formula & symmetry & case & method & remark & result \\
\hline
Ca₂AgTeO₆ & P1 & - & PBEsol & - & density of states N(E) averaged over approximately EF ± 0.4 eV 0.263 states/eV per atom \\
Sr₂ScPt₄Zn₃ & C222 & - & vdW-DF3-opt1 & - & density of states N(E) averaged over approximately EF ± 0.4 eV 0.439 states/eV per atom \\
MgHfPd₂ & Fm3̄m & zirconium incorporated on the hafnium sublattice, substituted fraction x = 1/8 & HISS & - & density of states N(E) averaged over approximately EF ± 0.4 eV 0.479 states/eV per atom \\
Ag₆GaAl & P4/mmm & - & HSE06 & - & density of states N(E) averaged over approximately EF ± 0.4 eV 0.255 states/eV per atom \\
Ga₇Al₃ & P1̄ & tin incorporated on the gallium sublattice (site 4 of 4), substituted fraction x = 1/28 & HSE06 & doubtful: the cells may differ in a second way, such as a distortion that only some of them made, so their differences needn't come from the stated change & density of states N(E) averaged over approximately EF ± 0.4 eV 0.321 states/eV per atom \\
LaAg₃Al₂ & P6/mmm & - & HSE12 & - & density of states N(E) averaged over approximately EF ± 0.4 eV 0.420 states/eV per atom \\
Ga₂AlN₂As & P3m1 & - & PBEsol & - & density of states N(E) averaged over approximately EF ± 0.4 eV 0.143 states/eV per atom; Hill shear modulus 51.23 GPa; E_VRH 134.5 GPa; elastic stiffness constant C11 185.0 GPa; elastic stiffness constant C12 67.31 GPa; elastic stiffness constant C13 92.83 GPa \\
MgCo₆P₄ & P6̄m2 & carbon incorporated on the phosphorus sublattice (9-fold site), substituted fraction x = 1/12 & r2SCAN+rVV10 & - & density of states N(E) averaged over approximately EF ± 0.4 eV 0.531 states/eV per atom \\
calcium nickel nitride (CaNiN) & P4₂/mmc & copper incorporated on the nickel sublattice, substituted fraction x = 1/8 & r²SCAN & - & density of states N(E) averaged over approximately EF ± 0.4 eV 0.385 states/eV per atom; degree of spin polarisation around EF -15.71 %; highest spin magnetic moment among all atomic sites 0.797 μB \\
Nb₅Si₂P & Fmmm & - & SOGGA11 & - & density of states N(E) averaged over approximately EF ± 0.4 eV 0.526 states/eV per atom \\
AuAg₂Sn & P4/mmm & neutral silver on the gold site, supercell size: 32 atoms & PBEsol & - & density of states N(E) averaged over approximately EF ± 0.4 eV 0.305 states/eV per atom \\
HfTi4Al2C3 & R-3m & neutral Al vacancy, 40-atom cell & PBEsol & - & density of states N(E) averaged over approximately EF ± 0.4 eV 0.421 states/eV per atom \\
IrRh₆Zn & P4/mmm & ruthenium incorporated on the rhodium sublattice (next to 4 Ir and 8 Rh), substituted fraction x = 1/24 & HSE12s & - & density of states N(E) averaged over approximately EF ± 0.4 eV 0.629 states/eV per atom \\
Sr₂HfBiO₆ & P2₁/c & - & r2SCAN+rVV10 & doubtful: a missing or small moment may come from starting with too little spin, or none & density of states N(E) averaged over approximately EF ± 0.4 eV 0.211 states/eV per atom \\
Y₆PdCu₅ & Cmmm & - & LDA & - & density of states N(E) averaged over approximately EF ± 0.4 eV 0.705 states/eV per atom \\
CaRh₃O₄ & Pm3̄n & - & PBEsol & - & density of states N(E) averaged over approximately EF ± 0.4 eV 0.903 states/eV per atom \\